At the GGA-PBEsol level, Ir substituting for Ta in Ba4Ta2O9 (space group P63/m) (1 in 4) shows a net spin moment of the cell of 2 μB and a largest spin moment on one atom of 1.047 μB.
According to r²SCAN, S incorporated on the O sublattice ($\mathrm{S_{O}}$) in cubic Rh$_2$CuO$_4$ (space group Fd$\bar{3}$m, cubic) (1 of 16 replaced) has a net spin moment of the cell of 3.934 μB and a largest spin moment on one atom of 0.421 μB.
According to GGA-PBEsol, Sc substituting for Mg in NaMgSb (space group P4/nmm) (1 in 8) (remark: doubtful) has a net spin moment of the cell of 0.256 μB and a largest spin moment on one atom of 0.057 μB.
According to r2SCAN+D3(BJ)-ATM, As incorporated on the O sublattice ($\mathrm{As_{O}}$) (next to 5 Li and 1 Nb) in cation-ordered rock-salt NbLi$_3$O$_4$ (1 of 16 replaced) has a net spin moment of the cell of 1 μB and a largest spin moment on one atom of 0.431 μB.
At the r²SCAN level, radium incorporated on the rubidium sublattice (Ra_Rb) (5-fold site) in RbSO2H (space group C2/m) (1 in 8) (remark: doubtful: the cell isn't fully relaxed) shows a net spin moment of the cell of 1 μB and a largest spin moment on one atom of 0.307 μB.
At the LDA level, Sb substituting for Zn (4-fold site) in Zn3Ga2Si3N8 (space group Cmm2) (1 in 6) (remark: doubtful) shows a net spin moment of the cell of 0.000 μB and a largest spin moment on one atom of 0.000 μB.
At the r2SCAN+rVV10 level, Bi incorporated on the Sn sublattice ($\mathrm{Bi_{Sn}}$) in tetragonal SnGa$_2$CdAs$_4$ (space group I$\bar{4}$2m, tetragonal) (1 of 5 replaced) (remark: doubtful) shows a net spin moment of the cell of 0.250 μB and a largest spin moment on one atom of 0.032 μB.
According to LDA, Sb substituting for S in Na5Co2S4Br (space group Imm2) (1 in 12) (remark: doubtful: the moment doesn't fit the electron count, so bands are partly filled on this k-mesh) has a net spin moment of the cell of 0.682 μB and a largest spin moment on one atom of 1.788 μB.
According to r2SCAN+rVV10, P incorporated on the O sublattice ($\mathrm{P_{O}}$) (site 2 of 3) in orthorhombic ordered Cd$_{0.75}$Zn$_{0.25}$O (space group Pmn2$_1$, orthorhombic) (1 of 16 replaced) has a net spin moment of the cell of 1.003 μB and a largest spin moment on one atom of 0.353 μB.
At the TASK level, Sb incorporated on the Cu sublattice ($\mathrm{Sb_{Cu}}$) in 2H-AlCuO$_2$ (1 of 8 replaced) (remark: doubtful: the moment doesn't fit the electron count, so bands are partly filled on this k-mesh) shows a net spin moment of the cell of 0.875 μB and a largest spin moment on one atom of 0.158 μB.
According to GGA-PBEsol, N incorporated on the O sublattice ($\mathrm{N_{O}}$) (site 1 of 6) in monoclinic NbTaO$_5$ (space group C2, monoclinic) (1 of 30 replaced) has a net spin moment of the cell of 1 μB and a largest spin moment on one atom of 0.600 μB.
According to HISS, a neutral Fe vacancy defect ($\mathrm{Vac_{Fe}}$) in tetragonal AuPd$_2$Fe (space group P4/mmm, tetragonal) (periodic cell with 32 atoms) has a net spin moment of the cell of 29.43 μB and a largest spin moment on one atom of 3.806 μB.
At the r2SCAN+D4 level, neutral antisite Te on the Cl sublattice ($\mathrm{Te_{Cl}}$) in trigonal SbTeCl (space group P3m1, trigonal) (periodic cell with 27 atoms) shows a net spin moment of the cell of 0.993 μB and a largest spin moment on one atom of 0.240 μB.
According to GGA-PBEsol, Ti incorporated on the Ta sublattice ($\mathrm{Ti_{Ta}}$) in cubic BiTa$_3$K$_4$O$_{12}$ (space group Im$\bar{3}$m, cubic) (1 of 6 replaced) (remark: doubtful) has a net spin moment of the cell of 0.316 μB and a largest spin moment on one atom of 0.021 μB.
At the WC level, a neutral native O interstitial ($\mathrm{O_{i}}$) in tetragonal MnZnAsO (space group P4/nmm, tetragonal) (periodic cell with 32 atoms) (remark: doubtful) shows a net spin moment of the cell of 1.284 μB.
According to r²SCAN, Be substituting for Ge in ZrGeO4 (space group C2/c) (1 in 4) has a net spin moment of the cell of 2 μB and a largest spin moment on one atom of 0.590 μB.
At the LDA level, Fe incorporated on the Ga sublattice ($\mathrm{Fe_{Ga}}$) in rhombohedral GaS (space group R$\bar{3}$m, rhombohedral) (1 of 14 replaced) (remark: doubtful: the moment doesn't fit the electron count, so bands are partly filled on this k-mesh) shows a net spin moment of the cell of 3.459 μB and a largest spin moment on one atom of 2.813 μB.
According to GAM, Co substituting for Au in L12 AuCu3 (space group Pm-3m) (1 in 8) (remark: doubtful) has a net spin moment of the cell of 1.766 μB.
At the r2SCAN+rVV10 level, Ru incorporated on the Cu sublattice ($\mathrm{Ru_{Cu}}$) in cuprite Cu$_2$O (1 of 16 replaced) shows a net spin moment of the cell of 3 μB and a largest spin moment on one atom of 1.895 μB.
According to MGGAC, Bi incorporated on the Mn sublattice ($\mathrm{Bi_{Mn}}$) in orthorhombic HfMnMgSe$_4$ (space group Imma, orthorhombic) (1 of 4 replaced) (remark: doubtful: the moment doesn't fit the electron count, so bands are partly filled on this k-mesh) has a net spin moment of the cell of 5.346 μB and a largest spin moment on one atom of 4.491 μB.
According to LDA+U, Cu incorporated on the Ca sublattice ($\mathrm{Cu_{Ca}}$) in cubic Ca$_3$PBr$_3$ (space group Pm$\bar{3}$m, cubic) (16.7% Cu doping) (remark: doubtful) has a net spin moment of the cell of 0.000 μB and a largest spin moment on one atom of 0.000 μB.
According to HISS, Ti incorporated on the Hf sublattice ($\mathrm{Ti_{Hf}}$) in tetragonal HfCrCN (space group P4/mmm, tetragonal) (1 of 8 replaced) has a net spin moment of the cell of 0.000 μB and a largest spin moment on one atom of 2.654 μB.
At the OFR2 level, Sn incorporated on the Ga sublattice ($\mathrm{Sn_{Ga}}$) in tetragonal Ga$_2$Se$_5$ (space group I4/m, tetragonal) (1 of 8 replaced) (remark: doubtful: the moment doesn't fit the electron count, so bands are partly filled on this k-mesh) shows a net spin moment of the cell of 0.851 μB and a largest spin moment on one atom of 0.141 μB.
According to GGA-PBEsol, In incorporated on the Sn sublattice ($\mathrm{In_{Sn}}$) (site 2 of 2) in trigonal Sn$_3$Ca$_9$O$_2$ (space group P$\bar{3}$m1, trigonal) (1 of 6 replaced) (remark: doubtful: the moment doesn't fit the electron count, so bands are partly filled on this k-mesh) has a net spin moment of the cell of 0.750 μB and a largest spin moment on one atom of 0.071 μB.